## Sr2CaMgZn2N4 (Amm2)
DFT-PBEsol results
remark: doubtful: the cell and its end members may not have kept one structure
energy of mixing from SrCaZnN2 and SrMgZnN2 in the I4mm structure: 4.578 meV/atom